Ta$_{3}$SiN$_{4}$ (Pm$\bar{3}$m) by r²SCAN, from the optical spectrum → free-carrier plasma frequency ω$_{p}$ 8.97 eV
La5GaSn2 (I4/mcm) by r²SCAN, from the optical spectrum → free-carrier plasma frequency ω$_{p}$ 1.72 eV
Sc8C3OS4 (R-3m), wavelength: 633, thickness: 10 by PBEsol, from the optical spectrum → free-carrier plasma frequency ω$_{p}$ 3.84 eV
Sc-In compound ScIn (P4/mmm) by r²SCAN, from the optical spectrum → free-carrier plasma frequency ω$_{p}$ 4.05 eV
ordered Zr$_{0.5}$Ti$_{0.5}$Zn (Fm$\bar{3}$m) by r²SCAN, from the optical spectrum → free-carrier plasma frequency ω$_{p}$ 1.75 eV
Sc3AsTe2 (C2/m) by r²SCAN, from the optical spectrum → free-carrier plasma frequency ω$_{p}$ 3.22 eV
delta-WN (P$\bar{6}$m2) by r²SCAN, from the optical spectrum → free-carrier plasma frequency ω$_{p}$ 8.49 eV
Sr-In-Bi compound Sr$_{5}$In$_{2}$Bi$_{6}$ (Pbam) by r²SCAN, from the optical spectrum → free-carrier plasma frequency ω$_{p}$ 1.45 eV
τ-MnAl (P4/mmm) by r²SCAN, from the optical spectrum → free-carrier plasma frequency ω$_{p}$ 4.12 eV
magnesium titanium oxide MgTi$_{2}$O$_{4}$ (R3m) by r²SCAN, from the optical spectrum → free-carrier plasma frequency ω$_{p}$ 0.93 eV
yttrium bismuth telluride Y$_{4}$BiTe$_{3}$ (I4/mmm) by r²SCAN+D4, from the optical spectrum → free-carrier plasma frequency ω$_{p}$ 4.74 eV
rhodium iridium telluride Rh$_{2}$IrTe$_{6}$ (C2/m) by r²SCAN, from the optical spectrum → free-carrier plasma frequency ω$_{p}$ 2.06 eV